Calculated properties

formula  space group  system  method  remark  result
6-layer WS₂ stacked AbA BcB CaC BcB CaC BcB from bottom to top  -  sites lettered from the bottom, anions in capitals  HSE06 on r²SCAN+rVV10 geometries  not checked against measurements  valence band maximum relative to the vacuum above (at Γ) -5.481 eV; share of the valence band maximum on layer 1 from the bottom 2 %; share of the valence band maximum on layer 2 from the bottom 14 %; share of the valence band maximum on layer 3 from the bottom 31 %; share of the valence band maximum on layer 4 from the bottom 30 %; share of the valence band maximum on layer 5 from the bottom 19 %
freestanding (112)-oriented tetragonal HfO₂ (P42/nmc) thin film with a thickness of 8 cation layers  -  indexed on a 3.6 × 3.6 × 5.2 Å cell, with 3 NH3 taken up on each face per 36 Å² cell  PBEsol on r²SCAN+rVV10 geometries  not checked against measurements; the film left that phase as it relaxed, and what it became depends on the search; the bare film is only metastable  energy change from the bare film (per NH3 taken up, negative if favorable) -1.339 eV
AlN  -  germanium–scandium complex (Ge(Al)–Sc(Al)), charge 0, spin 1/2, about C1 symmetry, nucleus: Al with 4 N at 1.87 to 1.90 Å, 3.17 Å from the atom with the most spin  HSE06  this charge is never the stable one; the isotropic part lacks core polarization  principal ²⁷Al hyperfine value (smallest in size) 16.2 MHz; principal ²⁷Al hyperfine value (middle in size) 16.6 MHz; principal ²⁷Al hyperfine value (largest in size) 20.8 MHz
gas-phase dissociative ionization e⁻ + MgCp(iPr) → MgCp⁺ + iPr + 2 e⁻  -  -  B2GP-PLYP-D3(BJ)//ωB97X-D3(BJ)  not checked against measurements  thermochemical threshold energy at 0 K 8.74 eV
alpha-quartz SiO₂  P3₂21  mercury substitutional on silicon (Hg(Si)), charge -1, spin 1/2, about C2 symmetry, nucleus: O with 1 Si at 1.58 Å and 1 Hg at 2.20 Å, 2.2 Å from the atom with the most spin, mean of 2 alike  DD-PBE0 on HSE06 geometries  -  isotropic ¹⁷O hyperfine coupling a -35.6 MHz; axial ¹⁷O hyperfine coupling b (A∥ = a + 2b) -39.2 MHz; net spin on the atom (in its Voronoi cell) 0.231 electrons
diamond cubic Si  Fd-3m  Bi on Si's site next to S on Si's site, net spin 0 μB at charge +1 and 1 μB at charge 0  r²SCAN + one-dimensional multiphonon theory with HSE06 coupling  it has rearranged away from the named sites; depends on the cell's size; from an extrapolated curve; other routes probably dominate; such values missed their lab check badly, and real capture can be far faster  direct multiphonon capture cross-section at 300 K (electron capture at charge +1) 2.7e-14 cm²
Y₂Si₂O₇ with an amorphous structure  -  reaction Y-O + NH3 → Y-NH2 + H-O of one molecule with one Y-O bond, at one 2.39 Å bond picked for a low transition state, with the attacked Y bonded to 8 O, and the leaving O to 1 Si and 2 Y at angles of 92° and 112° to the bond  r²SCAN+rVV10  this method missed its lab check on reaction energies; a learned potential made the glass; other bonds change too; the search is unsure in glasses with a metal  reaction energy (from the free gas and the empty glass, negative if favourable) 0.03 eV
the gas-phase insertion IrH(CO)4 + SiCl2 → Ir(SiHCl2)(CO)4  -  -  PW6B95-D3(BJ)//ωB97X-D3(BJ)  the same calculation in ωB97M-V missed its lab check on transition metals' reaction enthalpies  reaction enthalpy at 298 K -182.1 kJ/mol